Calculated properties

## In1 Sb1 Se3, sheet
AM05 results
density of electronic states g(E) within roughly 0.2 eV on either side of the Fermi level: 0.237 states/eV per atom

## CdI2-type FeBr₂
DFT-LDA results
density of electronic states g(E) within roughly 0.2 eV on either side of the Fermi level: 1.009 states/eV per atom
mean carrier speed at the Fermi energy: 1.111 10⁵ m/s
degree of spin polarisation around E_F: -100 %
maximum atom-resolved spin moment: 3.340 μ_B
experimental value: ordered moment 4.2 μB (for Fe, 4.2 K)

## MnHg2Ga2 (space group Fmmm), -3.6% biaxial strain in the (001) plane, other dimensions held
DFT (PBEsol) results
remark: not the ground state
density of electronic states g(E) within roughly 0.2 eV on either side of the Fermi level: 0.528 states/eV per atom
degree of spin polarisation around E_F: -94.21 %
maximum atom-resolved spin moment: 1.163 μ_B
strain energy per atom: 39.04 meV atom⁻¹
mean in-plane stress σ_∥ (positive = tensile): -9.543 GPa

## IrCu (space group R-3m)
DFT (PBEsol) results
density of electronic states g(E) within roughly 0.2 eV on either side of the Fermi level: 1.111 states/eV per atom
mean carrier speed at the Fermi energy: 3.857 10⁵ m/s
ΔE relative to C2/m: -373.7 meV atom⁻¹

## Al2 Ge2 Te5 (space group P3̄m1), at 1 GPa
DFT-LDA results
remark: doubtful
density of electronic states g(E) within roughly 0.2 eV on either side of the Fermi level: 0.148 states/eV per atom

## L11 NiCu (space group R3̄m)
DFT (r2SCAN) results
remark: doubtful
density of electronic states g(E) within roughly 0.2 eV on either side of the Fermi level: 0.755 states/eV per atom
degree of spin polarisation around E_F: -44.45 %
maximum atom-resolved spin moment: 0.304 μ_B

## Bi6 Na1 Y1 (space group P4/mmm), at 1.5 GPa
DFT-LDA results
density of electronic states g(E) within roughly 0.2 eV on either side of the Fermi level: 0.472 states/eV per atom

## As1 B2 N1 (space group P3̄m1)
GFN1-xTB (tight binding) results
density of electronic states g(E) within roughly 0.2 eV on either side of the Fermi level: 0.243 states/eV per atom
mean carrier speed at the Fermi energy: 8.494 10⁵ m/s

## CoAg2Cu (space group Pmm2), at 6 GPa
DFT (PBE) results
density of electronic states g(E) within roughly 0.2 eV on either side of the Fermi level: 0.897 states/eV per atom
degree of spin polarisation around E_F: -65.89 %
maximum atom-resolved spin moment: 1.580 μ_B

## N2 V1 Zr1 (space group P6̄m2), at 7.5 GPa
DFT (r2SCAN) results
density of electronic states g(E) within roughly 0.2 eV on either side of the Fermi level: 0.468 states/eV per atom
mean carrier speed at the Fermi energy: 3.114 10⁵ m/s

## CuInO2 (space group P3m1), -0.75% biaxial strain in the (0001) plane
DFT (PBE) results
density of electronic states g(E) within roughly 0.2 eV on either side of the Fermi level: 0.449 states/eV per atom
mean carrier speed at the Fermi energy: 1.861 10⁵ m/s
strain energy per atom: 0.873 meV atom⁻¹
mean in-plane stress σ_∥ (positive = tensile): -1.310 GPa

## HfTe2 (space group P-3m1)
optB88-vdW results
density of electronic states g(E) within roughly 0.2 eV on either side of the Fermi level: 0.152 states/eV per atom
mean carrier speed at the Fermi energy: 3.671 10⁵ m/s

## ordered Hg₀.₇₅Zn₀.₂₅ (space group I4/mmm)
PBE+D4 results
density of electronic states g(E) within roughly 0.2 eV on either side of the Fermi level: 0.317 states/eV per atom
ΔE relative to Pm3̄m: -2.38 meV atom⁻¹

## In1 La1 Sb1 (space group I4₁md)
DFT (PBE) results
density of electronic states g(E) within roughly 0.2 eV on either side of the Fermi level: 0.443 states/eV per atom

## Fe5 W3 (space group Im3̄m)
AM05 results
density of electronic states g(E) within roughly 0.2 eV on either side of the Fermi level: 1.089 states/eV per atom
degree of spin polarisation around E_F: 35.21 %
maximum atom-resolved spin moment: 2.437 μ_B

## O6 Pb2 Ti1 V1 (space group P4/mmm)
LDA+U results
density of electronic states g(E) within roughly 0.2 eV on either side of the Fermi level: 0.246 states/eV per atom
degree of spin polarisation around E_F: 100 %
maximum atom-resolved spin moment: 1.111 μ_B